Simulation summary

crystal & system & method & remark & result \\
\hline
vacant O site near the interface of orthorhombic-phase Hf$_{0.5}$Zr$_{0.5}$O$_{2}$(100) on amorphous SiO$_{2}$ & 1.8 Å into the orthorhombic Hf0.5Zr0.5O2 from interface 1, total charge 0, reaction: the O vacancy + H2 → 2 H on its cations & r2SCAN & one path at one site in one model; not checked against measurements & energy barrier from the initial state to the transition state 0.39 eV; reverse barrier 1.54 eV; energy of reaction (final minus initial state) -1.15 eV \\
O vacancy near the amorphous HfO$_{2}$/amorphous InGaZnO$_{4}$ interface & 6.3 Å into the amorphous InGaZnO4 from interface 1, total charge +1, reaction: H in the O vacancy → the vacancy + H on a nearby anion & HISS & one path at one site in one model; not checked against measurements & energy barrier from the initial state to the transition state 1.55 eV; reverse barrier 2.24 eV; energy of reaction (final minus initial state) -0.69 eV \\
O vacancy near the amorphous Al$_{2}$O$_{3}$/amorphous InGaZn$_{4}$O$_{7}$ interface & 0.2 Å into the amorphous InGaZn4O7 from interface 2, total charge 0, reaction: the O vacancy + H2 → 2 H on its cations & HSE06 & one path at one site in one model; an end point may not be fully relaxed; not checked against measurements & energy barrier from the initial state to the transition state 0.75 eV \\
Si(001)/Si$_{4}$O$_{5}$N$_{2}$ interface & Si dangling bond (backed by three Si, a model of the Pb1 centre) near the interface, 1.0 Å into the Si from interface 2, total charge 0, reaction: Si-H + H2O → Si-OH + H2 & HISS & one path at one site in one model; the bonds that change differ from those named; not checked against measurements & energy barrier from the initial state to the transition state 2.07 eV \\